Relaxed structures from a DFT study of O on P's site in GaP (F-43m)

They can include metastable forms, forms that only their symmetry keeps from distorting, and reference structures, such as a clean host or a free molecule. Many lattices were held, and may come from another functional. Learned potentials proposed many of the starting structures, and made any amorphous part.

A supercell with the defect (32 Ga, 1 O and 31 P atoms, charge -1), relaxed in r2SCAN:
64
Lattice="0 0 10.9039 0 10.9039 0 -10.9039 0 0" pbc="T T T"
Ga -10.871 0.039 0.04
Ga -5.42 0.015 0.017
Ga -2.717 2.718 0.036
Ga -5.472 5.436 0.007
Ga -0.013 5.385 0.033
Ga -8.247 2.677 0.07
P -9.522 6.767 1.35
P -4.107 6.842 1.336
P -1.318 9.48 1.321
P -1.37 4.031 1.443
P -6.817 4.051 1.373
P -6.82 9.56 1.356
P -3.997 1.315 1.454
P -9.698 1.441 1.517
Ga -8.221 0.036 2.682
Ga -5.424 2.716 2.743
Ga -8.208 5.388 2.744
Ga -2.761 5.468 2.691
Ga -10.881 8.127 2.71
Ga -5.459 8.197 2.717
Ga -2.548 10.798 2.799
Ga -0.549 2.611 3.287
O -1.118 0.655 3.827
P -6.825 1.361 4.081
P -9.62 4.049 4.104
P -4.121 4.144 4.088
P -6.828 6.808 4.076
P -1.36 6.794 4.089
P -9.494 9.487 4.052
P -4.062 9.533 4.102
Ga -2.446 2.877 5.187
Ga -0.082 10.816 5.266
Ga -5.395 0.059 5.439
Ga -8.212 2.729 5.437
Ga -10.864 5.484 5.493
Ga -5.486 5.456 5.462
Ga -2.735 8.139 5.461
Ga -8.138 8.191 5.453
P -9.642 1.337 6.713
P -3.938 1.465 6.664
P -6.83 4.069 6.821
P -1.359 4.162 6.85
P -4.108 6.802 6.837
P -9.501 6.851 6.84
P -1.374 9.537 6.786
P -6.781 9.585 6.798
Ga -8.208 0.02 8.132
Ga -2.726 0.051 8.12
Ga -5.393 2.715 8.122
Ga -0.026 2.725 8.152
Ga -8.183 5.435 8.198
Ga -2.737 5.46 8.217
Ga -10.896 8.2 8.184
Ga -5.457 8.202 8.179
P -6.814 1.373 9.529
P -1.361 1.359 9.544
P -9.546 4.051 9.547
P -6.812 6.815 9.541
P -9.534 9.566 9.547
P -4.072 9.575 9.513
P -4.091 4.069 9.563
P -1.348 6.807 9.555
Ga -8.179 8.178 10.899
Ga -2.727 8.184 10.87

A supercell with the defect (32 Ga, 1 O and 31 P atoms, charge -1), relaxed in HSE06:
64
Lattice="0 0 10.9039 0 10.9039 0 -10.9039 0 0" pbc="T T T"
Ga -10.871 0.04 0.041
Ga -5.421 0.015 0.017
Ga -2.718 2.718 0.036
Ga -5.47 5.437 0.006
Ga -0.011 5.384 0.031
Ga -8.247 2.674 0.072
P -9.522 6.767 1.348
P -4.107 6.842 1.336
P -1.319 9.482 1.322
P -1.368 4.03 1.442
P -6.816 4.051 1.371
P -6.821 9.561 1.356
P -3.996 1.315 1.455
P -9.701 1.445 1.52
Ga -8.223 0.035 2.682
Ga -5.425 2.714 2.742
Ga -8.205 5.387 2.742
Ga -2.76 5.466 2.691
Ga -10.882 8.124 2.709
Ga -5.459 8.197 2.719
Ga -2.541 10.804 2.806
Ga -0.548 2.615 3.288
O -1.113 0.656 3.828
P -6.826 1.361 4.081
P -9.618 4.048 4.102
P -4.123 4.144 4.086
P -6.828 6.808 4.077
P -1.362 6.793 4.089
P -9.496 9.485 4.051
P -4.061 9.536 4.102
Ga -2.445 2.882 5.186
Ga -0.084 10.817 5.261
Ga -5.395 0.06 5.441
Ga -8.211 2.727 5.438
Ga -10.866 5.481 5.492
Ga -5.485 5.456 5.461
Ga -2.736 8.139 5.462
Ga -8.14 8.19 5.454
P -9.642 1.332 6.712
P -3.938 1.468 6.664
P -6.831 4.07 6.82
P -4.108 6.802 6.837
P -9.505 6.85 6.84
P -1.374 9.538 6.785
P -6.782 9.584 6.797
P -1.358 4.161 6.852
Ga -8.206 0.018 8.133
Ga -2.725 0.052 8.118
Ga -5.395 2.714 8.121
Ga -0.022 2.721 8.152
Ga -8.183 5.436 8.198
Ga -2.737 5.459 8.218
Ga -10.898 8.2 8.185
Ga -5.456 8.202 8.179
P -6.815 1.373 9.529
P -1.362 1.36 9.544
P -9.544 4.05 9.545
P -6.813 6.816 9.54
P -9.536 9.567 9.546
P -4.073 9.577 9.512
P -4.092 4.069 9.562
P -1.348 6.807 9.557
Ga -8.179 8.179 10.9
Ga -2.728 8.186 10.872

A supercell with the defect (32 Ga, 1 O and 31 P atoms, charge -1), relaxed in PBEsol:
64
Lattice="0 0 10.9039 0 10.9039 0 -10.9039 0 0" pbc="T T T"
Ga -10.885 0.039 0.04
Ga -5.428 0.016 0.017
Ga -2.719 2.717 0.036
Ga -5.466 5.44 0.005
Ga -0.014 5.397 0.023
Ga -8.247 2.693 0.073
P -9.522 6.77 1.35
P -4.104 6.839 1.344
P -1.325 9.487 1.331
P -1.362 4.037 1.431
P -6.812 4.057 1.374
P -6.825 9.562 1.36
P -4 1.31 1.451
P -9.701 1.443 1.522
Ga -8.221 0.033 2.695
Ga -5.422 2.713 2.74
Ga -8.195 5.4 2.744
Ga -2.756 5.458 2.697
Ga -10.884 8.128 2.71
Ga -5.459 8.198 2.721
Ga -2.558 10.803 2.814
Ga -0.45 2.602 3.198
O -1.173 0.701 3.878
P -6.825 1.363 4.084
P -9.607 4.063 4.097
P -4.104 4.12 4.093
P -6.825 6.813 4.08
P -1.363 6.794 4.089
P -9.507 9.493 4.058
P -4.069 9.533 4.106
Ga -2.419 2.823 5.171
Ga -0.099 10.827 5.273
Ga -5.399 0.059 5.447
Ga -8.211 2.731 5.438
Ga -5.477 5.448 5.456
Ga -10.869 5.482 5.489
Ga -2.737 8.139 5.462
Ga -8.145 8.193 5.458
P -9.642 1.336 6.712
P -3.94 1.467 6.667
P -6.829 4.069 6.82
P -1.361 4.148 6.834
P -4.107 6.797 6.836
P -9.508 6.85 6.842
P -1.38 9.537 6.792
P -6.786 9.586 6.803
Ga -8.212 0.024 8.135
Ga -2.735 0.049 8.123
Ga -5.395 2.716 8.125
Ga -0.023 2.725 8.149
Ga -8.181 5.438 8.194
Ga -2.731 5.453 8.21
Ga -10.9 8.205 8.186
Ga -5.457 8.199 8.178
P -6.823 1.379 9.534
P -1.364 1.362 9.542
P -9.547 4.056 9.544
P -6.813 6.816 9.542
P -4.079 9.573 9.518
P -4.088 4.069 9.562
P -1.352 6.813 9.551
P -9.538 9.572 9.551
Ga -8.181 8.181 10.9
Ga -2.731 8.186 10.876

A supercell with the defect (32 Ga, 1 O and 31 P atoms, charge -1), relaxed in RPBE:
64
Lattice="0 0 10.9039 0 10.9039 0 -10.9039 0 0" pbc="T T T"
Ga -10.887 0.046 0.047
Ga -5.429 0.02 0.018
Ga -2.719 2.715 0.036
Ga -5.467 5.438 0.003
Ga -0.01 5.398 0.017
Ga -8.25 2.689 0.076
P -9.52 6.771 1.348
P -4.109 6.842 1.34
P -1.328 9.485 1.329
P -1.361 4.047 1.421
P -6.81 4.054 1.373
P -6.829 9.567 1.36
P -4 1.309 1.453
P -9.712 1.455 1.534
Ga -8.228 0.038 2.696
Ga -5.421 2.713 2.741
Ga -8.19 5.402 2.741
Ga -2.76 5.461 2.692
Ga -10.886 8.126 2.71
Ga -5.468 8.195 2.72
Ga -2.578 10.79 2.814
Ga -0.448 2.637 3.193
O -1.217 0.694 3.919
P -6.824 1.361 4.085
P -9.597 4.07 4.096
P -4.097 4.114 4.093
P -6.822 6.808 4.082
P -1.363 6.791 4.089
P -9.508 9.491 4.059
P -4.082 9.522 4.11
Ga -2.384 2.812 5.139
Ga -0.1 10.814 5.29
Ga -8.21 2.728 5.437
Ga -5.396 0.061 5.45
Ga -5.472 5.442 5.457
Ga -10.865 5.483 5.493
Ga -2.738 8.135 5.463
Ga -8.14 8.194 5.458
P -9.643 1.333 6.713
P -3.925 1.473 6.652
P -6.826 4.065 6.82
P -1.361 4.142 6.831
P -4.108 6.795 6.839
P -9.505 6.854 6.845
P -1.382 9.527 6.803
P -6.785 9.589 6.806
Ga -8.212 0.027 8.137
Ga -2.738 0.052 8.12
Ga -5.387 2.709 8.117
Ga -0.023 2.724 8.149
Ga -8.179 5.436 8.194
Ga -2.732 5.447 8.208
Ga -10.899 8.204 8.194
Ga -5.459 8.199 8.178
P -6.821 1.38 9.534
P -1.364 1.361 9.542
P -9.543 4.053 9.542
P -6.814 6.817 9.542
P -4.082 9.577 9.516
P -4.089 4.065 9.56
P -1.352 6.809 9.551
P -9.539 9.578 9.557
Ga -8.182 8.184 10.9
Ga -2.733 8.187 10.87
